First-principles data

formula; symmetry; case; theory; remark; result
cobalt monosilicide; P2₁3; Mg at the Co position (Mg_Co); r2SCAN + defect scattering theory; "not checked against measurements; only the initial slope, as a whole at.% may add far less; may not be converged with the cell's size"; residual resistivity per atomic percent in the dilute limit 816 μΩ cm per at.%
clean RuAl(110) slab; -; "O atom (bonded to Ru, and to Al and 2 Ru of the surface; one of 4 alike) of intact adsorbed RuO4, areal coverage of 1.00 per square nanometer"; r2SCAN on r2SCAN+rVV10 geometries; "partly dissociated, with a bond stretched by over 18%; at best metastable, as a reacted form is lower"; "ground-state QTAIM charge of O -1.06 e; net Bader charge of the core-ionized oxygen atom, core-hole charge included -0.75 e; Bader electrons gained by the adsorbate upon core-hole creation (overestimates the charge transfer) 0.79"
gaseous Ge(OMe)2; -; name: dimethoxogermanium; CCSD(T)//ωB97X-D3(BJ); not checked against measurements; "IP_vert 9.80 eV; AIE (cation rearranges) 9.01 eV; adiabatic electron affinity (EA_a) 0.21 eV; vertical electron detachment energy of the anion 0.78 eV"
zinc-blende boron nitride; -; Zr at the B position (Zr_B), net charge +1 e; r2SCAN; -; Zr off-site displacement Δr 0.01 angstrom
polar orthorhombic (Pca21) Hf0.5Zr0.5O2 with Ti on 6.25% of the cation sites; -; (111) film at -2% biaxial strain, one quasi-random Hf15Zr15Ti2O64 cell; r2SCAN+rVV10; -; "mass density 8.270 g/cm3; effective polar phonon wavenumber 317 cm⁻¹"
gas-phase dissociation CuCp(CO) → Cu(CO) + Cp; -; -; ωB97M-V//ωB97X-D3(BJ); not checked against measurements; bond strength (BDE, 0 K) 3.81 eV
otherwise H-covered 4H-SiC(0001); -; reaction SiH2Cl2(g) → SiH2Cl* + Cl* (dissociative adsorption) at two neighbouring top atoms (bare Si and bare Si), 0.98 nm² slab cell; transition-state theory on rev-vdW-DF2//r2SCAN+rVV10; "r2SCAN+rVV10 missed its lab check on barriers; a spin crossing wasn't calculated; its electronic state is in doubt"; "lg(r/s⁻¹) per free surface site, gas → TS, 1 Torr, 1100 °C 3.3; lg(r/s⁻¹) per free surface site, gas → TS, 1 Torr, 1350 °C 3.2; lg(r/s⁻¹) per free surface site, gas → TS, 1 Torr, 1600 °C 3.2"
aqueous cleavage of the Si-O bond of Si(OSiH3)2(OH)-OSiH3 (a cluster model of SiO2) by water (helped by NH4⁺); -; microsolvated by 3 extra waters, 1 mol/L etchant, associative route; r2SCAN-D4/SMD//B3LYP-D4; this method missed its lab check; "complexation free energy at 25 °C (reactant complex minus separated reactants) 20.5 kJ/mol; ΔG of the first intermediate (adduct) vs. separated reactants at 25 °C 77.6 kJ/mol; ΔG of the second intermediate vs. separated reactants (adduct, 25 °C) 74.4 kJ/mol; ΔG(separated reactants → product complex) at 25 °C 26.6 kJ/mol"
a-InGaZnO (In:Ga:Zn = 1:2:1); -; Ga atom (bonded to 4 O at 1.80 to 1.86 Å), quenched, defect-free, sample ID 1; r2SCAN with semicore states; "such values missed their lab check; a learned potential made the glass"; ⁷¹Ga QCC (C_Q) -11.1 MHz
the gas-phase protolysis Pt(CH3)2(CO)2 + HCl → Pt(CH3)Cl(CO)2 + CH4; -; -; ωB97M-V//ωB97X-D3(BJ); -; "κ_Eck at 100 °C for the highest-lying TS 2.1; κ_Eck at 200 °C for the highest-lying TS 1.6; κ_Eck at 300 °C for the highest-lying TS 1.4; κ_Eck at 400 °C for the highest-lying TS 1.2"
slab model of the monoclinic Hf₀.₅Zr₀.₅O₂ (001) surface (P21/c, free-standing, 4 cation layers); -; lateral cell dimensions optimized, areas counted as cut, Hf and Zr on alternating atomic planes, nothing adsorbed; HSE06 on r2SCAN+rVV10 geometries; "not checked against measurements; the film left that phase as it relaxed, and what it became depends on the search"; "surface excess energy per unit area relative to the parent crystal, averaged over both sides 0.933 J/m2; relative energy ΔE referenced to monoclinic P21/c bulk 387.5 meV per cation; magnitude of the vacuum-level offset between the two faces 0.00 eV"
freestanding (101)-oriented rutile GeO₂ (P42/mnm) film 6 cation layers thick; -; before adsorption; one-shot HSE06 on r2SCAN+rVV10 orbitals and geometries; "not checked against measurements; the k-mesh can miss a band edge"; "ionization energy averaged over both surfaces 8.65 eV; average electron affinity (EA) of the top and bottom surfaces 5.20 eV; calculated VBM–CBM gap (counting any surface states) 3.45 eV"
gas-phase ligand-exchange reaction In(CH₃)₃ + SiH₂Cl₂ → In(CH₃)₂Cl + SiH₂ClCH₃; -; -; transition-state theory with Eckart tunneling on r2SCAN-D4//ωB97X-D3(BJ); not checked against measurements; "log10 of the bimolecular rate constant in cm³/(molecule·s) at 100 °C (high-pressure limit) -24.9; log10 of the bimolecular rate constant in cm³/(molecule·s) at 200 °C (high-pressure limit) -22.9; log10 of the bimolecular rate constant in cm³/(molecule·s) at 300 °C (high-pressure limit) -21.6; log10 of the bimolecular rate constant in cm³/(molecule·s) at 400 °C (high-pressure limit) -20.6"
β-Si₃N₄(0001) with 6.0 OH/nm² and 6.0 NH/nm²; -; reaction O-H* + Mo(cht)(CO)3 → O-Mo(CO)3(cht·H)* (Mo(cht)(CO)3 = tricarbonyl(cycloheptatriene)molybdenum), lateral cell area: 1.50 nm²; HSE06-D3(BJ)//r2SCAN+rVV10; "r2SCAN+rVV10 missed its lab check on barriers; the slab has a lower form"; "ΔE‡ (from the adsorbed state) 1.39 eV; energy of the transition state with respect to the separated reactants 0.56 eV"
wurtzite gallium mononitride; P6₃mc; Si at the N position (Si_N), spin state with total moment 1 μB for defect charge 0 and 0 μB for defect charge -1; r2SCAN + one-dimensional multiphonon theory with HSE06 coupling; "from an extrapolated curve; other routes probably dominate; such values missed their lab check badly, and real capture can be far faster"; hole-capture cross section of the -1 charge state at 300 K, direct multiphonon process 6.6e-17 cm²
scandium trialuminide; Pm-3m; C at a vacancy trap on the Al sublattice; RPBE on rescaled r2SCAN geometries; not checked against measurements; "common logarithm of the vacancy content per matrix atom that puts half of the C in C–vacancy complexes at 100 °C -2.2; common logarithm of the vacancy content per matrix atom that puts half of the C in C–vacancy complexes at 400 °C -1.6; common logarithm of the vacancy content per matrix atom that puts half of the C in C–vacancy complexes at 800 °C -1.3"
interstitial H in a stack of amorphous HfO2 and amorphous SiO2 between TiN(001) electrodes with 1.7 more O per nm²; -; 1.0 Å from the electrode's outer plane at interface 1 (with the amorphous HfO2), 8.6×10¹³ per cm²; HSE06; "one site in one model; only its sign was checked against measurements"; shift of the metal/oxide barrier for electrons (positive toward higher effective work function) -0.07 eV
bare Mo(110) surface; -; "reaction Mo(cht)(CO)3 → Mo(cht)(CO)2* + CO* (Mo(cht)(CO)3 = tricarbonyl(cycloheptatriene)molybdenum) at a full inhibitor layer of butanethiol (bound by BuSH → C4H9S* + ½ H2; 5.9 per nm²), less one molecule per cell,, at a gas pressure of 10 Pa, in a 1.54 nm² simulation cell"; transition-state theory on rev-vdW-DF2//r2SCAN+rVV10; "not checked against measurements; a higher saddle may lie on the way; a spectator ligand has slipped on or left its metal; from a constrained structure, not a true saddle; other bonds change too; the inhibitors move aside, over an unknown barrier; the top may be a constrained point on the way into the layer; with estimated vibrations"; log10(k_rev/s⁻¹) at 250 °C -6.9
amorphous Al2O3 with 7.2 OH per nm²; -; "reaction [C4H10O3P]* + Mo(CO)6 → [C4H10O3P]Mo(CO)5* + CO at a full inhibitor layer of butylphosphonic acid (bound by BuPO3H2 + OH* → PC4H10O3* + H2O; 5.4 per nm²), 1.11 nm² cell"; optB88-vdW//r2SCAN+rVV10; "not checked against measurements; one patch of a glass that a learned potential made; the reference layer relaxed to a lower form; the slab has a lower form"; overall reaction energy, separated reactants to separated products 1.25 eV
gas-phase dissociative electron attachment e⁻ + Mo(NtBu)2Br → Mo(NtBu)2⁻ + Br; -; -; r2SCAN-D4//ωB97X-D3(BJ); not checked against measurements; thermochemical threshold at 0 K 2.98 eV
reaction Rh(cod)(Cp)* → Rh(cyclo[CH2CH2CHCHCH2CHCHCH])(Cp)* + H* on Rh(211); -; cod: 1,5-cyclooctadiene; rev-vdW-DF2; this method missed its lab check; "forward activation barrier from the adsorbed reactant 0.43 eV; TS energy vs. gas-phase reactant -2.74 eV"
bulk solid phase of YF₃; Pnma; etch reaction YF3(s) + PMe3(g) → YF3(PMe3)(g); ωB97M-V//r2SCAN+rVV10; only r2SCAN+rVV10 has a lab check's verdict; energy of the overall reaction per atom removed 3.64 eV
amorphous SiO₂ surface with an OH density of 4.1 nm⁻²; -; "reaction [C4H12NSi]* + Ru(C6H6)(chd) → [C4H12NSi]Ru(C6H6)* + chd (Ru(C6H6)(chd) = (benzene)(1,3-cyclohexadiene)ruthenium) at a full inhibitor layer of bis(dimethylamino)dimethylsilane (bound by SiMe2(NMe2)2 + H* → SiC4H12N* + C2H7N; 2.1 per nm²), less one molecule per cell,, at a gas pressure of 10 Pa, in a 1.45 nm² simulation cell"; transition-state theory on optB88-vdW//r2SCAN+rVV10; "not checked against measurements; a spectator ligand has slipped on or left its metal; an unconfirmed saddle; one patch of a glass that a learned potential made; the reference layer relaxed to a lower form; the slab has a lower form; with estimated vibrations"; log10 of the forward rate constant from the adsorbed state (s⁻¹) at 250 °C -12.5
a Si dangling bond (backed by two O and one Si) near the interface of SiO2 on Si(110); -; 1.4 Å into the amorphous SiO2 from interface 1, total charge -1, reaction: Si-H + H in a bond of the channel → bare Si + H2; r2SCAN; "one path at one site in one model; the bonds that change differ from those named; the products have a lower arrangement; the same calculation in HSE06 missed its lab check"; energy of the final state relative to the neutral dangling bond alone, H2 in the gas and an electron at the conduction edge of Si 0.96 eV